tetragonal AgCuMgSiTe₄ (I4̄, No. 82) by HSE06 → formation energy -0.40 eV atom⁻¹
rhombohedral iron scandium fluoride FeScF₆ (R3̄, No. 148) by MACE-MPA-0 (machine-learned potential) → bulk modulus 34 GPa